Calculated properties

compound & symmetry & case & method & result \\
\hline
CaHfS3 & P3m1 & on the lattice of SrHfS3 & r2SCAN meta-GGA & theoretical minimum direct band gap 1.631 eV \\
SrCuSb & P63/mmc & +1% biaxial strain in the (0001) plane & PET-MAD-S 1.6 (machine-learned potential) & atomic volume 26.4 Å3/atom \\